Computed values

1. AlN(10-10) with one NH2 on each surface Al atom and one H on each surface N atom, Si atom (in C3H9Si; bonded to 3 C, and to N of the surface) of the adsorbed product of the step N-H* + SiMe3(NMe2) → N-SiMe3* + HNMe2, areal coverage of 1.08 per square nanometer: HSE06 ΔSCF on r²SCAN+rVV10 geometries (remark: not checked against measurements; the product may have lower forms) ΔBE(Si 2p3/2) vs. Si bonded to N and 3 C in Me3SiNMe2(g) -1.20 eV
2. bare, unpassivated amorphous InGaZnO4, Si atom (bonded to N and 3 C; one of 2 alike) of intact adsorbed SiMe3(NHSiMe3), areal coverage of 0.86 per square nanometer: r²SCAN ΔSCF on r²SCAN+rVV10 geometries (remark: not checked against measurements; one small patch, and a learned potential made the glass; a bond of the surface opens) core-level Si 2p3/2 binding-energy shift (relative to Si bonded to N and 3 C in gaseous SiMe3(NHSiMe3)) 0.80 eV, initial-state part of the Si 2p3/2 shift (relative to Si bonded to N and 3 C in gaseous SiMe3(NHSiMe3)) 1.83 eV, final-state (screening) part of the Si 2p3/2 shift (relative to Si bonded to N and 3 C in gaseous SiMe3(NHSiMe3)) -1.03 eV
3. OH-terminated α-cristobalite SiO2(101) bearing 4.9 single Si–OH groups per square nanometer, Si atom (in C3H9Si; bonded to 3 C, and to O of the surface) of the adsorbed product of the step O-H* + SiMe3Cl → O-SiMe3* + HCl, areal coverage of 0.61 per square nanometer: r²SCAN ΔSCF on r²SCAN+rVV10 geometries (remark: not checked against measurements; the product may have lower forms) Si 2p3/2 binding energy shift relative to Si bonded to 3 C and one Cl in gas-phase SiMe3Cl -0.49 eV, initial-state part of the Si 2p3/2 shift (relative to Si bonded to 3 C and Cl in gaseous SiMe3Cl) -0.01 eV, final-state (screening) part of the Si 2p3/2 shift (relative to Si bonded to 3 C and Cl in gaseous SiMe3Cl) -0.48 eV
4. pristine Ru(0001), Si atom (in C5H16NSi2; bonded to N and 3 C) of reacted SiMe3(NHSiMe3) (split into C5H16NSi2 (on Ru) and CH3 (on Ru)), areal coverage of 0.99 per square nanometer: r²SCAN ΔSCF on r²SCAN+rVV10 geometries (remark: not checked against measurements; other products may be lower) core-level Si 2p3/2 binding-energy shift (relative to Si bonded to N and 3 C in gaseous SiMe3(NHSiMe3), after adding the adsorbate-free surface's work function) 0.01 eV, initial-state part of the Si 2p3/2 shift (relative to Si bonded to N and 3 C in gaseous SiMe3(NHSiMe3), after adding the adsorbate-free surface's work function) 1.80 eV, final-state (screening) part of the Si 2p3/2 shift (relative to Si bonded to N and 3 C in gaseous SiMe3(NHSiMe3), after adding the adsorbate-free surface's work function) -1.79 eV
5. clean Si-Co-Si trilayer-terminated CoSi2(111), Si atom (bonded to O and 3 C) of intact adsorbed SiMe3(OMe), areal coverage of 0.91 per square nanometer: RPBE ΔSCF on r²SCAN+rVV10 geometries (remark: not checked against measurements; the hole is probably overscreened in this small cell) core-level Si 2p3/2 binding-energy shift (relative to Si bonded to O and 3 C in gaseous SiMe3(OMe), after adding the adsorbate-free surface's work function) 0.38 eV
6. bare Mo(110), Si atom (bonded to N and 3 C) of intact adsorbed SiMe3(NEt2), coverage 0.89 per nm²: r²SCAN ΔSCF on r²SCAN+rVV10 geometries (remark: not checked against measurements; the hole is probably overscreened in this small cell) core-level Si 2p3/2 binding-energy shift (relative to Si bonded to N and 3 C in gaseous SiMe3(NEt2), after adding the adsorbate-free surface's work function) 0.25 eV, final-state (screening) part of the Si 2p3/2 shift (relative to Si bonded to N and 3 C in gaseous SiMe3(NEt2), after adding the adsorbate-free surface's work function) -1.76 eV
7. pristine TiN (100) facet, Si atom (bonded to 3 H and N; one of 2 alike) of intact adsorbed trisilylamine, areal coverage of 0.86 per square nanometer: r²SCAN ΔSCF on r²SCAN+rVV10 geometries (remark: not checked against measurements; at best metastable, as a reacted form is lower) vacuum-referenced Si 2p3/2 BE shift (adsorbate-free substrate's work function added) from the gas-phase SiH3(NSi2H6) value for Si with bonds to 3 H and N -2.20 eV, initial-state part of the Si 2p3/2 shift (relative to Si bonded to 3 H and N in gaseous SiH3(NSi2H6), after adding the adsorbate-free surface's work function) 0.04 eV, final-state (screening) part of the Si 2p3/2 shift (relative to Si bonded to 3 H and N in gaseous SiH3(NSi2H6), after adding the adsorbate-free surface's work function) -2.24 eV
8. amorphous Al2O3 surface at a coverage of 7.2 OH per nm², Si atom (bonded to O and 3 C) of intact adsorbed SiMe3(OH), areal coverage of 0.90 per square nanometer: HSE06 ΔSCF on r²SCAN+rVV10 geometries (remark: not checked against measurements; one small patch, and a learned potential made the glass; the surface is metastable, as it has a lower form) core-level Si 2p3/2 binding-energy shift (relative to Si bonded to O and 3 C in gaseous SiMe3(OH)) 0.65 eV